Simulation summary

Compound  Symmetry  System  Theory  Remark  Result
zirconium(III) nitride  Fm3̄m  Pt diffusion via vacancies, substituting for N, as a complex with a vacant N site  optB86b-vdW on r2SCAN geometries  not checked against measurements; activation energies built on it missed their lab check  migration energy for three-dimensional diffusion 3.49 eV; highest transition-state energy among the impurity hops, referenced to the ground-state impurity–vacancy complex 2.94 eV
AlMo₃  Pm3̄n  V_Mo-V_Al divacancy  RPBE  the same calculation in r2SCAN missed its lab check on diffusion in compounds; a lower path may exist  migration energy 1.47 eV; diffusion activation energy Q, E_f + E_m, stoichiometric composition at 300 °C 7.37 eV
Cu adatom on Al/Cu-terminated D513 Cu2Al3(10-10)  -  non-reconstructed surface, lowest-γ termination  RPBE  the same calculation in r2SCAN missed its lab check on pure metals' adatoms; its lowest form is Cu on Al's site plus Al adatom; a lower form of the defect may exist; this ideal face wouldn't be stable in equilibrium  energy barrier to migration parallel to [010] 0.65 eV; E_f + E_m, diffusion ∥ [010], stoichiometric, 300 °C 1.05 eV; migration energy in the [010] direction referenced to the lowest metastable state on the path 0.44 eV; E_m (⊥ [010]) 0.51 eV; ΔE_f + ΔE_m for diffusive transport perpendicular to [010], stoichiometric crystal at 300 °C 0.91 eV; ΔE_mig (⊥ [010], relative to lowest metastable state on path) 0.30 eV
the Ru vacancy on Ru/Si-terminated CsCl-type RuSi(110)  -  ideal cut  DFT-r2SCAN  this method missed its lab check on pure metals' adatoms  energy barrier to migration parallel to [001] 2.06 eV; E_f + E_m, diffusion ∥ [001], stoichiometric, 300 °C 2.25 eV; E_m (⊥ [001]) 3.29 eV; ΔE_f + ΔE_m for diffusive transport perpendicular to [001], stoichiometric crystal at 300 °C 3.47 eV